Computed values

formula & method & remark & enthalpy of reaction at 298 K [kJ/mol] & molar Gibbs energy change on reaction at 100 °C and a pressure of 1 bar [kJ/mol] & molar Gibbs energy change on reaction at 200 °C and a pressure of 1 bar [kJ/mol] & molar Gibbs energy change on reaction at 300 °C and a pressure of 1 bar [kJ/mol] & molar Gibbs energy change on reaction at 400 °C and a pressure of 1 bar [kJ/mol] \\
\hline
vapor-phase protolysis MoOCl4 + CH3C(O)OH -> MoO(CH3C(O)O)Cl3 + HCl & ωB97M-V//ωB97X-D3(BJ) & this method missed its lab check on transition metals' reaction enthalpies & -15.2 & -5.8 & -3.1 & -0.6 & 1.8 \\